[DFT (PBE)] PbGeO3 (space group Cm), -2% uniaxial strain along [100]: elastic strain energy = 0.538 meV/atom, uniaxial stress (tension positive) = -0.557 GPa
[PET-OMat-S (machine-learned potential)] Sc2InAl3Mg3O12 (space group Cm), (001) plane strained biaxially by +1.5%: elastic strain energy = 4.161 meV/atom, ⟨σ∥⟩ (tension positive) = 3.880 GPa
[DFT (r2SCAN)] K6Si2O7 (space group P21/c), +4.5% biaxial strain in the (100) plane: elastic strain energy = 16.37 meV/atom, ⟨σ∥⟩ (tension positive) = 3.433 GPa
[DFT (r2SCAN)] ordered HgS0.5Se0.5 (space group P3m1), (0001) plane strained biaxially by -1.2%: elastic strain energy = 2.196 meV/atom, ⟨σ∥⟩ (tension positive) = -1.005 GPa
[PET-OMat-S (machine-learned potential)] Cu2MnGaSe4 (space group I-4), +0.8% biaxial strain in the (001) plane: elastic strain energy = 0.459 meV/atom, ⟨σ∥⟩ (tension positive) = 0.409 GPa
[GFN1-xTB (tight binding)] ordered In0.6Al0.4P (space group R3m), uniaxially strained by +0.8% along [0001]: elastic strain energy = 0.481 meV/atom, uniaxial stress (tension positive) = 0.784 GPa
[Stillinger-Weber (force field)] Cd5SSe2Te2 (space group R3m), biaxially strained by -4.5% in the (0001) plane, cell otherwise fixed: elastic strain energy = 45.47 meV/atom, ⟨σ∥⟩ (tension positive) = -6.194 GPa
[MACE-MPA-0 (machine-learned potential)] Pd2Ni2SiGe3 (space group Pm), +3.6% biaxial strain in the (001) plane: elastic strain energy = 17.21 meV/atom, ⟨σ∥⟩ (tension positive) = 4.862 GPa